First-principles data

[r2SCAN+rVV10] α-cristobalite SiO2(101) with a single-silanol density of 4.9 nm⁻², reaction O-GaMe2* + iPrOH → O-GaMe(OiPr)* + CH4 (co-reactant's ligand exchange; following O-H* + GaMe3 → O-GaMe2* + CH4; the grafted Ga is bonded to one O and one OH of the surface), 1.63 nm² cell: pre-reaction HOMO level of the slab relative to E_vac = -6.75 eV, vacuum-aligned lowest empty level of the slab before the surface reaction = -1.49 eV, change in outward dipole moment per cell from the initial surface to the transition state = 0.67 e Å
[r2SCAN+rVV10] hydroxylated α-Al2O3(0001) surface with 15.3 nm⁻² of bridging OH, reaction O-H* + O-La(OH)2* → (O)2La(OH)* + H2O (condensation; following O-H* + LaCp3 → O-La(C5H5)2* + CpH and then O-La(C5H5)2* + H2O → O-La(C5H5)(OH)* + CpH and then O-La(C5H5)(OH)* + H2O → O-La(OH)2* + CpH; the grafted La is bonded to one O and two OH of the surface), 1.37 nm² cell: pre-reaction HOMO level of the slab relative to E_vac = -5.43 eV, vacuum-aligned lowest empty level of the slab before the surface reaction = -0.85 eV, change in outward dipole moment per cell from the initial surface to the transition state = 0.00 e Å
[r2SCAN+rVV10] NH2/NH-terminated β-Si3N4(0001) (6.0 and 6.0 nm⁻², respectively), reaction Al-N-H* + SiH2Cl2 → Al-N-SiH2Cl* + HCl (next cycle's ligand exchange; following N-H* + AlMe3 → N-AlMe2* + CH4 and then N-AlMe2* + NH3 → N-AlMe(NH2)* + CH4 and then N-AlMe(NH2)* + NH3 → N-Al(NH2)2* + CH4; the grafted Al is bonded to one N and two NH2 of the surface), 1.50 nm² cell: pre-reaction HOMO level of the slab relative to E_vac = -4.43 eV, vacuum-aligned lowest empty level of the slab before the surface reaction = -0.80 eV, change in outward dipole moment per cell from the initial surface to the transition state = -1.33 e Å
[r2SCAN+rVV10] H-terminated Si(100)-(2×1) (one H per dimer atom), etch step F2(g) → F (on the site's neighbour Si) + F (on the site's neighbour Si), with the surface's Si-Si and Si-Si parted (the first reaction of F2 near the C-Si back bond of (*Si)2(*SiH)CH; C in place of the reacting Si atom), 1.18 nm² cell (remark: its k-points omit Γ, so the gap may be too wide): E_HOMO (slab, before reaction, vs. vacuum) = -5.20 eV, LUMO level of the slab before the etch step (E_vac = 0) = -3.55 eV
[r2SCAN+rVV10] Ge(110) surface with each topmost Ge atom bonded to one H atom, etch step (*Ge)(*GeH)2Ge• + PF5(g) → (*Ge)(*GeH)2GeF + PF4(g) (the dangling bond taking F from PF5), 1.36 nm² cell (remark: its k-points omit Γ, so the gap may be too wide): E_HOMO (slab, before reaction, vs. vacuum) = -4.88 eV, LUMO level of the slab before the etch step (E_vac = 0) = -4.07 eV, slab HOMO energy vs. vacuum after reaction, with any gas-phase product removed = -5.18 eV
[r2SCAN+rVV10] hydroxylated monoclinic-phase ZrO2(-111) at 4.5 bridging OH per nm², reaction O-Ti(OiPr)3* + H2O → O-Ti(OH)(OiPr)2* + iPrOH (co-reactant's ligand exchange; following O-H* + Ti(OiPr)4 → O-Ti(OiPr)3* + iPrOH; the grafted Ti is bonded to two O of the surface), 1.33 nm² cell: pre-reaction HOMO level of the slab relative to E_vac = -6.06 eV, vacuum-aligned lowest empty level of the slab before the surface reaction = -1.94 eV, change in outward dipole moment per cell from the initial surface to the transition state = 0.10 e Å
[r2SCAN+rVV10] amorphous Si2N2O with 1.7 NH2, 3.4 OH and 3.4 NH per nm², etch step (*O)Si(OH)3 + H2O(g) + H2O(g) → *OH + H2O(g) + Si(OH)4(g) (H2O breaking the last Si-O back bond, with a second H2O as the proton's relay; once the site has reacted with 2 H2O), at the Si that starts bonded to O at 1.62, O at 1.62, O at 1.63 and O at 1.63 Å, whose 1.62 Å bond breaks, 1.18 nm² cell (remark: one patch of a glass that a learned potential made; one site of one small amorphous model; the surface is metastable, as it has a lower form): E_HOMO (slab, before reaction, vs. vacuum) = -5.84 eV, LUMO level of the slab before the etch step (E_vac = 0) = -1.36 eV, change in outward dipole moment per cell from the initial surface to the transition state = 0.01 e Å, partial atomic charge (Hirshfeld) of the reacting Si in the transition structure = 0.51 e